Simulation summary

Compound; System; Method; Remark; ΔE_diss(0 K) [eV]
reaction MoCl₃(NH₂)(g) → MoCl₃(g) + NH₂(g); -; B2GP-PLYP-D3(BJ)//ωB97X-D3(BJ); not checked against measurements; 3.15
the gas-phase dissociation SnH3(OSiMe3) → SnH3 + OSiMe3; -; ωB97M-V//ωB97X-D3(BJ); not checked against measurements; 4.03
removal of one hydrogen atom from an isolated SnH₂Br₂ molecule to leave SnHBr₂; -; CCSD(T)//ωB97X-D3(BJ); not checked against measurements; 3.01
gas-phase dissociation VO(OiPr)2 → V(OiPr)2 + O; -; r2SCAN-D4//ωB97X-D3(BJ); not checked against measurements; 6.48
the gas-phase dissociation CF2=CFCH=CH2 → CH2CHCFCF + F; parent molecule: 1,1,2-trifluoro-1,3-butadiene; B2GP-PLYP-D3(BJ)//ωB97X-D3(BJ); not checked against measurements; 5.48
removal of one iodine atom from an isolated SnF₂I molecule to leave SnF₂; -; r2SCAN-D4//ωB97X-D3(BJ); not checked against measurements; 0.75
removal of one chlorine atom from an isolated TaFCl₄ molecule to leave TaFCl₃; -; PBE0-D3(BJ)//ωB97X-D3(BJ); not checked against measurements; 3.83
reaction CoCl(CO)₂(g) → CoCl(CO)(g) + CO(g); -; ωB97M-V//ωB97X-D3(BJ); not checked against measurements; 0.83